amorphous InGaZnO4, In atom (neighbours O at 2.11, 2.11, 2.18, 2.24, 2.25 and 2.32 Å; nearest metal Zn at 2.93 Å; 4.83 Å from the defect) at an O vacancy (charge +1; the missing O was bonded to 1 Ga and 2 Zn; nearest metals Ga at 1.7 Å, Zn at 2.1 Å, Zn at 2.4 Å, Ga at 3.2 Å and Ga at 3.4 Å)
functional: HSE06 on r2SCAN geometries
remark: not checked against measurements; a learned potential made the glass; it may ionize in a larger cell; this method's Ga and In couplings were 30 to 70% too small in two measured radicals; the isotropic part lacks core polarization; this form is never the stable one in HSE06
isotropic ¹¹⁵In HFCC: 253 MHz
principal value of A(¹¹⁵In) with the smallest magnitude: 247 MHz
principal value of A(¹¹⁵In) with the second-largest magnitude: 248 MHz
A_max(¹¹⁵In) (hyperfine principal value of largest magnitude): 264 MHz

β-Si3N4(0001) surface with 6.0 NH2 and 6.0 NH groups per nm², surface N atom (bonded to H and Si, and to Si of the adsorbate; accepting an H bond from N, donating an H bond to N; 0.1 Å above the adsorbate-free surface's top heavy atom) beside the adsorbed product of the step N-H* + SiMe2(NMe2)2 → N-SiMe(NMe2)2* + CH4, coverage 0.67 per nm²
functional: r2SCAN on r2SCAN+rVV10 geometries
remark: the product may have lower forms
Bader charge on N in the ground state: -2.01 e
final-state partial charge on N from Bader analysis, including the charge of the core hole: -1.58 e

reaction Co(tmeda)Cl2(g) + 16/3 SiH2I2(g) → CoSi2(s) + tmeda(g) + 8/3 SiI4(g) + 2/3 SiHCl3(g) + 5 H2(g), tmeda: tetramethylethylenediamine
functional: rev-vdW-DF2
remark: this method missed its lab check, putting depositions too far uphill
reaction energy (electronic): -2.80 eV
Gibbs free energy of reaction at 200 °C and 1 bar partial pressure of each gas: -4.05 eV
Gibbs free energy of reaction at 300 °C and 1 bar partial pressure of each gas: -4.27 eV
Gibbs free energy of reaction at 400 °C and 1 bar partial pressure of each gas: -4.49 eV

a single Rh adatom on bare MgO(100), unreacted with the surface
functional: GGA-PBEsol
remark: the same calculation in r2SCAN+rVV10 missed its lab check
adatom adsorption energy vs. free atom, sign chosen so that positive means bound: 1.97 eV

reactant complex of the gas-phase oxidative addition Mo(CH2CHCH2)Cp(CO) + HCl → MoH(CH2CHCH2)CpCl(CO), singlet
functional: ωB97M-V//ωB97X-D3(BJ)
remark: not checked against measurements
enthalpy relative to the separated reactants at 298 K: -51.7 kJ/mol

substitutional N on the O site in amorphous Ga-Zn-O (Ga:Zn = 2:1), at an O site originally bonded to Ga at 1.87 Å, Ga at 1.90 Å, Ga at 1.94 Å
functional: DD-PBE0
remark: a learned potential made the glass; not checked against measurements, and a related check on crystals missed; a single hole may be bound too weakly; one site in one model
donor ionization energy (+/0): 2.65 eV
transition level ε(0/-) measured down from the CBM: 2.08 eV
transition level ε(+/0) measured from the VBM: 1.98 eV
acceptor ionization energy (0/-): 2.55 eV

Ir(C2H5)(CO)3 adsorbed on the Ir(111) surface
functional: rev-vdW-DF2
remark: this method missed its lab check; a ligand is bound by another atom than usual; some starts fell apart, so it may be short-lived
formation energy taking Ir(s), CH4(g), H2O(g) and H2(g) as the reference states: 4.54 eV

polar orthorhombic (Pca21) Hf0.5Zr0.5O2 with Gd on 6.25% of the cation sites and compensating vacancies on 1.56% of the O sites, clamped to the polar phase's (001) plane at 0% biaxial strain, in its own lowest orientation, one quasi-random Hf15Zr15Gd2O63 cell
functional: HSE06 on r2SCAN+rVV10 geometries
remark: not checked against measurements; 4f levels left out
computed energy gap (counting any defect levels): 4.87 eV

the gas-phase reaction GeF4(NH3) → GeF4 + NH3
functional: a collision-limit estimate on CCSD(T)//PBE0-D3(BJ)
remark: not checked against measurements
upper bound on log10(k∞/s⁻¹) at 200 °C: 9.8
upper bound on log10(k∞/s⁻¹) at 300 °C: 11.1
upper bound on log10(k∞/s⁻¹) at 400 °C: 11.9

gaseous AsH3, name: arsine
functional: ωB97M-V without VV10//ωB97X-D3(BJ)
remark: not checked against measurements
rotationally averaged electronic polarisability in the static limit: 5.28 Å^3

substitutional N on the O site in amorphous In-Zn-O (In:Zn = 1:3), at an O site originally bonded to Zn at 2.02 Å, In at 2.11 Å, In at 2.11 Å, In at 2.45 Å
functional: r²SCAN
remark: a learned potential made the glass; not checked against measurements, and a related check on crystals missed; a single hole may be bound too weakly; one site in one model
correlation energy U: 0.38 eV

reaction MoH2Cp2* → MoHCp2* + H* on Mo(110) precovered with 11.4 O per nm², 1.75 nm² cell
functional: rev-vdW-DF2
remark: this method missed its lab check on clean surfaces' barriers; the layer has a lower arrangement that the search missed; the barrier may be far too high, as the path may not begin at the reactant's lowest pose; the layer rearranges into a higher form than its reference, and a lower one may exist; a lower path, on which other bonds change too, may exist; it binds differently on the clean surface
TS energy shift, covered minus clean surface, gas-referenced: 4.00 eV